First-principles data

formula  system  method  remark  ZPL (h⁺ capture at q = +4) [eV]  E$_{rel}$ (h⁺ capture at q = +4) [eV]  mean phonon energy of the q → q + 1 hole-capture transition with q = +4 [meV]  lower-bound estimate of the Huang–Rhys parameter S for hole trapping in charge state +4  crossing-point barrier for nonradiative multiphonon hole capture by the center in charge state +4 [eV]  emission FWHM at 300 K for hole capture in charge state +4 [eV]
tetragonal ZrO$_2$  point defect B$_{\mathrm{O}}$  r²SCAN with HSE06 band edges  an unsure finite-size correction  4.88  1.21  51  23.5  2.79  0.67